- the gas-phase reaction CrO2(NH2)2 → CrO2(NH2) + NH2: ωB97M-V//PBE0-D3(BJ) (remark: not checked against measurements; unsure, as CCSD(T) disagrees) bond dissociation energy at 298 K (as an enthalpy) 242.7 kJ mol⁻¹, ΔGr at 298 K and 1 bar 195 kJ mol⁻¹, ΔGr at 500 K and 1 bar 163 kJ mol⁻¹, ΔGr at 700 K and 1 bar 132 kJ mol⁻¹
- the gas-phase reaction SiI(OMe)3 → Si(OMe)3 + I: ωB97M(2)//PBE0-D3(BJ) bond dissociation energy at 298 K (as an enthalpy) 351.8 kJ mol⁻¹
- the gas-phase reaction SiMe(NH2)3 → Si(NH2)3 + Me: PBE0-D3(BJ) bond dissociation energy at 298 K (as an enthalpy) 378.3 kJ mol⁻¹, entropy of reaction at 298 K and 1 bar 166 J/(mol K)
- gas-phase reaction MoO(OMe)4 → MoO(OMe)3 + OMe: CCSD(T)//PBE0-D3(BJ) (remark: not checked against measurements) bond dissociation energy at 298 K (as an enthalpy) 283.2 kJ mol⁻¹
- gas-phase reaction Hf(CF3)(OMe)3 → Hf(CF3)(OMe)2 + OMe: CCSD(T)//PBE0-D3(BJ) (remark: not checked against measurements; a species has a lower, rearranged form) bond dissociation energy at 298 K (as an enthalpy) 535.0 kJ mol⁻¹
- gas-phase reaction Sn(nPr)Cl3 → SnCl3 + nPr: r2SCAN-D4//PBE0-D3(BJ) bond dissociation energy at 298 K (as an enthalpy) 246.2 kJ mol⁻¹
- gas-phase reaction Hf(OH)(OMe)3 → Hf(OMe)3 + OH: ωB97M(2)//PBE0-D3(BJ) (remark: not checked against measurements) bond dissociation energy at 298 K (as an enthalpy) 534.7 kJ mol⁻¹
- gas-phase reaction MoOBr3 → MoBr3 + O: ωB97M-V//PBE0-D3(BJ) (remark: not checked against measurements) bond dissociation energy at 298 K (as an enthalpy) 569.3 kJ mol⁻¹, ΔGr at 298 K and 1 bar 530 kJ mol⁻¹, ΔGr at 500 K and 1 bar 504 kJ mol⁻¹, ΔGr at 700 K and 1 bar 477 kJ mol⁻¹
- gas-phase reaction SiCl4(PMe3) → SiCl4 + PMe3: ωB97M(2)//PBE0-D3(BJ) (remark: not checked against measurements) bond dissociation energy at 298 K (as an enthalpy) 10.7 kJ mol⁻¹
- gas-phase reaction GaMe2(SiMe3) → GaMe2 + SiMe3: r2SCAN-D4//PBE0-D3(BJ) (remark: not checked against measurements) bond dissociation energy at 298 K (as an enthalpy) 263.9 kJ mol⁻¹
- gas-phase reaction WCl3(OH)3 → WCl2(OH)3 + Cl: ωB97M-V//PBE0-D3(BJ) in PySCF bond dissociation energy at 298 K (as an enthalpy) 226.5 kJ mol⁻¹
- gas-phase reaction Ru(PhEt)(cod) → Ru(cod) + PhEt, PhEt: ethylbenzene, cod: 1,5-cyclooctadiene: CCSD(T)//PBE0-D3(BJ) (remark: not checked against measurements) bond dissociation energy at 298 K (as an enthalpy) 283.6 kJ mol⁻¹